Simulation summary

Compound	Symmetry	System	Functional	Remark	Result	experimental value
Na4HF3	Pm-3m	-	PET-MAD-S 1.6 (machine-learned potential)	-	Voigt–Reuss–Hill shear modulus 31.60 GPa; Young's modulus (Voigt–Reuss–Hill average) 75.92 GPa; energy relative to the composition-weighted average of NaF and NaH in their Fm-3m forms -7.663 meV/atom; Poisson's ratio (Voigt–Reuss–Hill average) 0.201; longitudinal sound speed in the polycrystalline material 5.784 km/s; transverse wave speed cT in a polycrystalline solid 3.538 km/s	-
Fe2CoPd	P4/mmm	-	DFT-PBEsol	-	density of electronic states g(E) within roughly 0.4 eV on either side of the Fermi level 0.834 states/eV per atom; spin polarisation near the Fermi level -53.60 %; maximum atom-resolved spin moment 2.790 μB	-
TiMo3N2	Imm2	(010) surface, 6.3 Å film	DFT-PBEsol	-	E_surf 2.2 J/m2	-
TiTaC2	R-3m	W substituting for Ta, 1 in 8	DFT-r2SCAN	-	substitutional energy 1.8 eV	-
Ti4S2Se3Te3	P3m1	point defect Sb_Ti (next to 3 S and 3 Se), 25% Sb	DFT (LDA)	-	density of electronic states g(E) within roughly 0.4 eV on either side of the Fermi level 0.672 states/eV per atom	-
Sn4GeSi3	Pmm2	-	SevenNet-l3i5+D3(BJ) (machine-learned potential)	-	formation energy per atom 0.1 eV atom⁻¹	-
WVS3Se	P3m1	point defect Bi_Se, 1 in 4	PBE+D3(BJ)	-	a 3.166 Å; cell parameter along the c axis 12.17 Å; average distance from the dopant site to its 3 nearest neighbors 3.021 Å; ΔV_atom/V_atom 0.681 %	-
TiMo3N4	P-3m1	S substituting for N (next to 3 Mo and 3 Ti), 6.25% S	DFT-PBE	-	density of electronic states g(E) within roughly 0.4 eV on either side of the Fermi level 0.397 states/eV per atom	-
Ca2TiMn2O8	C2/m	-	PBE+U	doubtful: it includes the strain energy of another functional's geometry	energy relative to the composition-weighted average of Ca2Mn3O8 and Ca2Ti3O8 in their C2/m forms 17.80 meV/atom	-
Rb2S	Pnma	neutral H interstitial, 24-atom cell, S-rich	DFT-PBEsol	-	defect formation enthalpy ΔHf 1.6 eV	-
Ti2Ga	P6_3/mmc	(10-10) surface, 11.6 Å film	DFT-PBEsol	-	density of electronic states g(E) within roughly 0.2 eV on either side of the Fermi level 1.493 states/eV per atom	-
KAlF4	I-4m2	(100) surface, 7.3 Å film	DFT-PBE	-	E_surf 0.2 J/m2	-
ScInSb2Te6	-	point defect In_Sb× (site 1 of 2) in a sheet, 20-atom cell	DFT-PBEsol	doubtful	electron affinity χ 4.8 eV	-
PtCuAl3	P3m1	point defect Pd_Pt, under +2% of biaxial strain in the (0001) plane, 1 in 9	PET-OMat-S (machine-learned potential)	-	substitutional energy 0.6 eV	-
beta-silicon nitride	-	point defect O_N (site 2 of 2), 1 in 16	MACE-MPA-0 (machine-learned potential)	-	substitutional energy -1.8 eV	-
HfNbCN	R3m	point defect Bi_Nb, 1 in 7	DFT-PBE	doubtful: it includes the strain energy of another functional's geometry	substitutional energy 6.4 eV	-
WC-type zirconium monotelluride	-	(11-20) surface, 7.6 Å film	DFT-PBE	doubtful: the gap is so narrow that the bands may be crossed or inverted	calculated Eg 0.1 eV	-
BiAsSeTe2	R3m	2D slab, 1 layer	HSE06@PBE	doubtful	VBM depth below vacuum 5.5 eV	-
Ti2TaWN2	P4mm	-	DFT-PBEsol	-	calculated Eg 0.0 eV	-
In4Ga2As3P3	P1	-	MACE-MPA-0 (machine-learned potential)	-	Voigt–Reuss–Hill shear modulus 27.69 GPa; Young's modulus (Voigt–Reuss–Hill average) 72.32 GPa; maximum zone-centre vibrational frequency of the computational cell 319.8 cm⁻¹; energy relative to the composition-weighted average of In2GaP3 and In2GaAs3 in their Imm2 forms -0.537 meV/atom; Poisson's ratio (Voigt–Reuss–Hill average) 0.306; Vickers hardness (empirical model) 4.180 GPa	-
Nb6InSn	Pm-3	point defect Al_Sn, 1 in 4	DFT-PBE	-	a 5.304 Å; average distance from the dopant site to its 12 nearest neighbors 2.888 Å; ΔV_atom/V_atom -0.787 %	-
InAg3	I4/mmm	(100) surface, 4.2 Å film	PBE+D4	doubtful: it includes the strain energy of another functional's geometry	E_surf 1.1 J/m2	-
ZrN (zirconium nitride)	P6_3/mmc	(10-10) surface, 8.3 Å film	DFT-PBE	-	average nearest-neighbour interatomic distance 2.242 Å; height difference between the highest and lowest nuclei in the film 6.913 Å; separation of the closest pair of atoms 2.206 Å	-
SrMgO2	Pnma	(001) surface, 17.1 Å film	RPBE	doubtful: it includes the strain energy of another functional's geometry	E_surf 0.9 J/m2	-
In4AlP5	R3m	(11-20) surface, 8.3 Å film	DFT-r2SCAN	-	VBM depth below vacuum 5.6 eV	-
Ge3N4 (germanium nitride)	I-43d	point defect C_N, 3.12% C	DFT-PBEsol	-	calculated widest DOS gap near the Fermi level EF 0.888 eV; calculated energy gap between occupied and unoccupied states 0.888 eV	-
Ba2SrCaTi4O12	I4/mmm	-	DFT-PBE	doubtful: it includes the strain energy of another functional's geometry	formation energy per atom -3.1 eV atom⁻¹	-
MgSiO3 (magnesium metasilicate)	R3c	point defect Va_Si×, 40-atom cell	PBE0	-	calculated widest DOS gap near the Fermi level EF 5.696 eV; total spin moment per cell 4 μB; maximum atom-resolved spin moment 0.546 μB	undoped MgSiO3 (enstatite, Pbca): band gap 8.8 eV (300 K, normal-incidence specular reflectance)
Mg3ZnO4	P4/mmm	-	MACE-MPA-0 (machine-learned potential)	-	formation energy per atom -2.5 eV atom⁻¹	-
Mg3CdH5F3	Amm2	point defect Va_H× (site 2 of 2), 24-atom cell	DFT-PBEsol	-	average outward relaxation of the first-neighbor shell around the defect -0.045 Å; maximum change in position of a host atom 0.173 Å	-
anhydrite (CaSO4)	Cmcm	(100) surface, 7.0 Å film	PBE0@PBE	-	calculated Eg 8.2 eV	-
luzonite-type InGa3As4	-	point defect As_i×, 32-atom cell	DFT-r2SCAN	-	total spin moment per cell 1 μB; maximum atom-resolved spin moment 0.145 μB	-